formula & space group & system & theory & remark & result \\
\hline
2H-aluminum nitride & - & (Si_Al + Zr_Al) complex, spin-1/2 center with charge +1 and roughly C1 symmetry & DFT-HSE06 & - & total spin-up minus spin-down population of the Al atoms 0.15 electrons; total spin-up minus spin-down population of the N atoms 0.22 electrons; total spin-up minus spin-down population of the Si atoms 0.01 electrons; total spin-up minus spin-down population of the Zr atoms 0.61 electrons \\
α-Al2O3 & R-3c & F on O's site next to Ge on Al's site, charge -1, spin 1/2, about C1 symmetry & r2SCAN on HSE06 geometries & this charge is never the stable one & total spin-up minus spin-down population of the Al atoms 0.06 electrons; total spin-up minus spin-down population of the F atoms 0.01 electrons; total spin-up minus spin-down population of the Ge atoms 0.56 electrons; total spin-up minus spin-down population of the O atoms 0.37 electrons \\